PBEsol+D3(BJ) run on tetragonal SnIn2ZnSb4 [I-42m, #121] finished: average volume per atom = 32 A^3/atom
GGA-PBEsol run on tetragonal Zn2NbZr3 [P4/mmm, #123] finished: heat of formation = -0.2 eV per atom